[PBEsol] neodymium-doped tetragonal HfO₂ (space group P42/nmc) with Nd on 6.25% of its cation sites and compensating vacancies on 1.56% of its O sites, clamped to the polar phase's (001) plane at 0% biaxial strain, in its own lowest orientation, one quasi-random Hf30Nd2O63 cell (remark: not checked against measurements; the tetragonal cell is distorted, and is tetragonal only on average): one third of the trace of the optical dielectric tensor = 5.12
[LDA] Pca2_1 Hf₀.₅Zr₀.₅O₂:(Gd,Ge) with 6.25% Gd and 3.12% Ge on the cation sublattice and 1.56% charge-compensating V_O on the O sublattice, stress-free, one quasi-random Zr15Hf14Gd2GeO63 cell (remark: not checked against measurements): one third of the trace of the optical dielectric tensor = 5.25
[r2SCAN] polar orthorhombic (Pca21) ZrO2 with Ga on 9.38% of the cation sites and V on 9.38% of the cation sites, stress-free, one quasi-random Zr26Ga3V3O64 cell (remark: not checked against measurements; the polar phase is strongly distorted): one third of the trace of the optical dielectric tensor = 5.19
[r²SCAN+rVV10] sodium-doped HfO₂, monoclinic P21/c polymorph, 6.25% cation-site substitution, 4.69% of O sites vacant as compensation, stress-free, one quasi-random Hf30Na2O61 cell (remark: not checked against measurements): one third of the trace of the optical dielectric tensor = 4.39
[HSE06] holmium-doped tetragonal ZrO₂ (space group P42/nmc) with Ho on 6.25% of its cation sites and compensating vacancies on 1.56% of its O sites, stress-free, one quasi-random Zr30Ho2O63 cell (remark: not checked against measurements): one third of the trace of the optical dielectric tensor = 4.68
[PBEsol] strontium-doped Hf₀.₂₅Zr₀.₇₅O₂, monoclinic P21/c polymorph, 6.25% cation-site substitution, 3.12% of O sites vacant as compensation, stress-free, one quasi-random Zr23Hf7Sr2O62 cell (remark: not checked against measurements): one third of the trace of the optical dielectric tensor = 5.10
[r2SCAN] (Ga, V) co-doped monoclinic HfO₂ (P21/c) with 9.38% Ga and 9.38% V on the cation sites, stress-free, one quasi-random Hf26Ga3V3O64 cell (remark: not checked against measurements): one third of the trace of the optical dielectric tensor = 4.81
[r²SCAN+rVV10] polar orthorhombic (Pca21) ZrO₂ with Ba on 3.12% of the cation sites and W on 3.12% of the cation sites, stress-free, one quasi-random Zr30BaWO64 cell (remark: not checked against measurements): one third of the trace of the optical dielectric tensor = 5.10
[HSE06] potassium-doped HfO₂, monoclinic P21/c polymorph, 6.25% cation-site substitution, 4.69% of O sites vacant as compensation, stress-free, one quasi-random Hf30K2O61 cell (remark: not checked against measurements): one third of the trace of the optical dielectric tensor = 4.12
[LDA] Ca/W co-doped tetragonal ZrO₂ (P42/nmc) with 3.12% Ca and 3.12% W on the cation sites, stress-free, one quasi-random Zr30CaWO64 cell (remark: not checked against measurements): one third of the trace of the optical dielectric tensor = 5.59
[HSE06] praseodymium-doped Hf₀.₅Zr₀.₅O₂, monoclinic P21/c polymorph, 18.8% cation-site substitution, 4.69% of O sites vacant as compensation, stress-free, one quasi-random Hf13Zr13Pr6O61 cell (remark: not checked against measurements; the monoclinic phase is strongly distorted): one third of the trace of the optical dielectric tensor = 4.23